First-principles data

Within r2SCAN meta-GGA, LaRh$_{2}$CoGa$_{4}$ (11$\bar{2}$0) (space group R$\bar{3}$m) (slab thickness = 8.3 Å) is found to have an electronic density of states near the Fermi level (within about 0.2 eV) of 0.572 states/eV per atom. Sc$_{5}$Co$_{4}$Cu (110) (space group P4/mmm) (slab thickness = 6.5 Å) was studied in DFT (PBEsol), where its electronic density of states near the Fermi level (within about 0.2 eV) equals 0.921 states/eV per atom. Ti$_{4}$RhCo (space group P4/mmm) was studied in r2SCAN meta-GGA, where its electronic density of states near the Fermi level (within about 0.2 eV) equals 0.629 states/eV per atom, its spin polarisation near the Fermi level equals 9.57 % and its largest local spin magnetic moment μ$_{spin}$ equals 1.221 μB. Within r2SCAN meta-GGA, RuRhAlSi (110) (space group F$\bar{4}$3m) (slab thickness = 8.3 Å) is found to have an electronic density of states near the Fermi level (within about 0.2 eV) of 0.390 states/eV per atom.